First-principles data

compound  system  method  remark  ε(+1/0) − E_VBM, a-Al2O3 [eV]
oxygen vacancy (V_O) close to the interface between amorphous Al2O3 and amorphous SiO2  mixed Al/Si coordination (1 Al, 1 Si), 0.6 Å inside a-Al2O3 from interface 1  TASK  one site in one model; a metastable level in HSE06; the same calculation in HSE06 missed its lab check  1.49